r2SCAN+rVV10 run on monoclinic MoO(P2O7) (space group C2/m, No. 12), temperature: 300 K finished: wavenumber below which modes carry 50% of the heat in a polycrystal with 100 nm grains = 91 cm-1, wavenumber below which modes carry 90% of the heat in a polycrystal with 100 nm grains = 414 cm-1
r2SCAN+rVV10 run on AgCuSb2Se4 (space group C2), at 300 K finished: wavenumber below which modes carry 50% of the heat in a polycrystal with 100 nm grains = 27 cm-1, wavenumber below which modes carry 90% of the heat in a polycrystal with 100 nm grains = 97 cm-1